Calculated properties

formula  space group  system  method  remark  result
Co3Pd5  P4/mmm  -  GGA-PBEsol  -  density of states within about 0.2 eV of the Fermi energy 1.050 states/eV per atom; spin polarization near the Fermi level -69.32 %; largest local spin magnetic moment μ$_{spin}$ 1.988 μB; μ$_{orb}$ of the most magnetic element 0.100 μB
YNi2B2  Fddd  -  BEEF-vdW  -  density of states within about 0.2 eV of the Fermi energy 0.568 states/eV per atom
B2 RuAl  Pm-3m  -1.6% biaxial strain in the (110) plane  HISS+SOC  -  density of states within about 0.2 eV of the Fermi energy 0.544 states/eV per atom; mean Fermi velocity ⟨v$_F$⟩ 7.096 10⁵ m/s; total energy per atom referenced to zero strain 9.603 meV per atom; direction-averaged in-plane stress σ$_{ip}$ (positive for tension) -7.768 GPa
TiSTe  P2/m, no. 10  -  r2SCAN meta-GGA  -  density of states within about 0.2 eV of the Fermi energy 0.277 states/eV per atom
Hf$_2$NbSe$_3$Te$_3$  P3m1, no. 156  -  MS-PBEl  -  density of states within about 0.2 eV of the Fermi energy 0.424 states/eV per atom
Y3C  R-3m  at 1 GPa  GGA-PBEsol  -  density of states within about 0.2 eV of the Fermi energy 1.043 states/eV per atom; mean Fermi velocity ⟨v$_F$⟩ 1.971 10⁵ m/s
In$_2$AlSb$_3$  I4/mmm, no. 139  +3% axial strain along [110] at fixed cross-section  GGA-PBEsol  -  density of states within about 0.2 eV of the Fermi energy 0.598 states/eV per atom; total energy per atom referenced to zero strain 7.765 meV per atom; σ$_{uniaxial}$ (tensile > 0) 2.970 GPa
Cu2GeS3  Imm2  +1.5% biaxial strain in the (100) plane  WC  -  density of states within about 0.2 eV of the Fermi energy 0.073 states/eV per atom
TiCr5Ga2  P-4m2  +3% uniaxial strain along [100], other dimensions held  MS-PBEl  -  density of states within about 0.2 eV of the Fermi energy 0.681 states/eV per atom
Ti3SiB  Cmcm  -  r2SCAN meta-GGA  -  density of states within about 0.2 eV of the Fermi energy 0.642 states/eV per atom; Hill shear modulus 70.42 GPa; VRH Young's modulus 182.9 GPa; ν$_{VRH}$ 0.298; longitudinal sound velocity v$_l$ (polycrystalline) 7.569 km/s; isotropic aggregate V$_S$ 4.057 km/s
Ca$_2$Zn$_5$Al$_2$  P4/mmm, no. 123  constrained to the Ca$_2$Ag$_5$Al$_2$ lattice  optB88-vdW  doubtful  density of states within about 0.2 eV of the Fermi energy 0.431 states/eV per atom
Ba2FeTaO6  P4/mmm  -  mBEEF  not the ground state  density of states within about 0.2 eV of the Fermi energy 0.156 states/eV per atom; spin polarization near the Fermi level -72.45 %
HfWTi2Si4  Pmm2  -  vdW-DF3-opt2  -  density of states within about 0.2 eV of the Fermi energy 0.494 states/eV per atom
Ti2SiPTe2  P-4m2  -  DFT-LDA  -  density of states within about 0.2 eV of the Fermi energy 0.346 states/eV per atom
Ga$_3$AlN$_2$As$_2$  Pm, no. 6  biaxial ε$_∥$ = -2%, (001) plane  vdW-DF-cx  -  density of states within about 0.2 eV of the Fermi energy 0.048 states/eV per atom
Nb2BiS6  C2/m  -1% biaxial strain in the (001) plane  HSE12s  -  density of states within about 0.2 eV of the Fermi energy 0.104 states/eV per atom